First-principles data

DyBO3 (P-1); r2SCAN; energy of formation -3.36 eV/atom
CuNSeTh (P4/nmm); r²SCAN+rVV10; energy of formation -1.48 eV/atom